Calculated properties

At the GGA-PBEsol level, AuPd2In [No. 164] shows a G_VRH of 31.52 GPa, an isotropic Young's modulus in the Voigt–Reuss–Hill (VRH) scheme of 88.16 GPa, an elastic stiffness coefficient c11 of 151.0 GPa, an elastic stiffness coefficient c12 of 123.2 GPa, an elastic stiffness coefficient c13 of 135.3 GPa and an elastic stiffness coefficient c33 of 280.1 GPa.